crystal	symmetry	system	functional	remark	formation enthalpy [eV]
SrScSb	I4/mmm, tetragonal	neutral Sb antisite on the Sc site (Sb_Sc), 30-atom cell, from the pure elements	rev-vdW-DF2	doubtful: it includes the strain energy of another functional's geometry	-0.15
ZrNi5Al4	P4/mmm, tetragonal	neutral Zr vacancy (V_Zr), 40-atom cell, from the pure elements	DFT-PBEsol	-	2.58
ordered Mg0.25Zn0.75O	P21/m, monoclinic	neutral O vacancy (V_O) (next to 2 Mg and 4 Zn), 32-atom cell, from the pure elements	DFT-r2SCAN	-	5.30
Ca4InSb	P4/mmm	neutral Sb-on-Ca antisite, 24-atom cell, from the pure elements	DFT-HSE06	doubtful: it includes the strain energy of another functional's geometry	0.52
Y5Co2Cu	Fmmm, orthorhombic	neutral interstitial B (B_i), 32-atom cell, from the pure elements	DFT-HSE06	doubtful: it includes the strain energy of another functional's geometry	-0.23
GeSi3	P3m1	neutral Si vacancy (site 4 of 6), 32-atom cell, Ge-rich	DFT-PBEsol	-	3.15
Ba2LuBiO6	C2/m, monoclinic	neutral Ba vacancy (V_Ba), 30-atom cell, from the pure elements	r²SCAN+rVV10	-	10.18
InAl3PAs3	P3m1	neutral H interstitial, 48-atom cell, from the pure elements	DFT-r2SCAN	-	2.01
Pb6S2Se3Te	P-3m1, trigonal	neutral Se vacancy (V_Se) (site 2 of 2), 36-atom cell, from the pure elements	DFT-HSE06	-	2.49
Mg9In4	I4/m, tetragonal	neutral Mg vacancy (V_Mg) (site 1 of 3), 39-atom cell, Mg-rich	MACE-MPA-0 (machine-learned potential)	-	0.59
Ni7Au2	P-31m, trigonal	neutral Ni antisite on the Au site (Ni_Au), 27-atom cell, Au-rich	mBEEF	doubtful: it includes the strain energy of another functional's geometry	-1.18
ordered In0.5Al0.5P	Pmm2, orthorhombic	neutral interstitial Cu (Cu_i), 24-atom cell, from the pure elements	DFT-PBEsol	-	1.54
CaPt3Si	I4mm, tetragonal	neutral interstitial O (O_i), 25-atom cell, from the pure elements	DFT-r2SCAN	-	-1.07
SrAg3Ga2	P-1, triclinic	neutral Ga antisite on the Sr site (Ga_Sr), 24-atom cell, from the pure elements	DFT-PBEsol	-	2.56
LiTlSSe	I212121, orthorhombic	neutral S antisite on the Se site (S_Se), 32-atom cell, from the pure elements	DFT-r2SCAN	-	-0.06
Zr2AuZn	P4/mmm	neutral Zn vacancy, 32-atom cell, from the pure elements	DFT-r2SCAN	-	2.05
Sn3GeO8	Cm	neutral Ge-on-Sn antisite (site 3 of 3), 36-atom cell, from the pure elements	r²SCAN+D3(BJ)	-	0.38
Mg3In	P63/mmc, hexagonal	neutral In antisite on the Mg site (In_Mg), 24-atom cell, In-rich	SevenNet-0 (machine-learned potential)	-	-0.07
Pt9InSn2	P4/mmm, tetragonal	neutral Pt vacancy (V_Pt) (site 3 of 4), 24-atom cell, from the pure elements	r²SCAN+D3(BJ)-ATM	-	1.18
ZrPd5As	P4/mmm	neutral Zr interstitial, 28-atom cell, from the pure elements	DFT-r2SCAN	-	1.66
LuFe2Si2	I4/mmm	neutral Fe vacancy, 25-atom cell, from the pure elements	DFT-PBEsol	-	1.67
ordered NbW0.5Mo1.5	Cmmm, orthorhombic	neutral W vacancy (V_W), 36-atom cell, from the pure elements	DFT-r2SCAN	-	4.56
La6Ge3I5	P-1, triclinic	neutral I vacancy (V_I) (site 1 of 3), 28-atom cell, from the pure elements	DFT (LDA)	doubtful: it includes the strain energy of another functional's geometry	3.87
LuNi4Cd	F-43m, cubic	neutral Ni vacancy (V_Ni), 24-atom cell, from the pure elements	DFT-HSE06	doubtful: it includes the strain energy of another functional's geometry	1.50